At the r2SCAN level, CoNiRh2 in I-4m2 shows a bulk elastic modulus of 227 GPa.
At the HSE06 level, monoclinic CH8CuN2O5P2 in C2/c, #15 shows a calculated min. direct gap of 4.06 eV.
According to r2SCAN, MgRh2Pt8 in C2/m has a Fermi-level DOS including spin-orbit effects of 1.25 per eV per atom and an atomization energy per atom with SOC of 5.07 eV/atom.
According to r2SCAN, CaPd2Zn2 in I4/mmm has an elastic tensor component C11 of 118 GPa, an elastic tensor component C12 of 57.0 GPa, an elastic tensor component C13 of 78.0 GPa, an elastic tensor component C33 of 155 GPa, an elastic tensor component C44 of 26.0 GPa and an elastic tensor component C66 of 29.8 GPa.
According to HSE06, orthorhombic CH7NO in Pbca, #61 has a calculated bandgap energy of 6.90 eV.
According to r2SCAN, monoclinic Ag3Al2Ga8 in C2/m, #12 has an intensity reflection coefficient at 450 nm of 78 %, an intensity reflection coefficient at 550 nm of 77 %, an intensity reflection coefficient at 633 nm of 78 % and an intensity reflection coefficient at 650 nm of 78 %.
According to r2SCAN, orthorhombic Ba2Rh3 in Cmce, #64 has an avg. Bader vol. (Ba) of 25.9 Å^3 and an avg. Bader vol. (Rh) of 23.4 Å^3.
According to r²SCAN+rVV10, trigonal RbS6TaU in P312, #149 has a formation enthalpy of -1.26 eV/atom.
According to r²SCAN+rVV10, monoclinic MgI2·2H2O in C2/m, #12 has an avg. Bader vol. (Mg) of 5.7 Å^3, an avg. Bader vol. (O) of 19.5 Å^3, an avg. Bader vol. (H) of 2.5 Å^3 and an avg. Bader vol. (I) of 50.2 Å^3.
According to r²SCAN+rVV10, orthorhombic PaPbRbS4 in Imma, #74 has a distance to the convex hull of 68 meV atom⁻¹, an E_coh per atom of 4.71 eV/atom, a ρ of 5.12 g/cm³ and a formation enthalpy with spin-orbit coupling of -1.384 eV/atom.
At the GW (G0W0@r²SCAN) level, cubic BaHfO6SnSr in F-43m, #216 shows a calculated bandgap energy of 6.40 eV.
According to r2SCAN, cubic O3PbZr has a 2p orbital population per O atom (occupied states) of 4.9 and a band center ε_2p − E_VBM of occupied O states of -1.77 eV.